DFT results

Crystal; Space group; System; Theory; Ionization potential (IP) [eV]
rhombohedral CaGe2P2; R-3m; freestanding sheet, 1 ML; DFT-r2SCAN; 4.92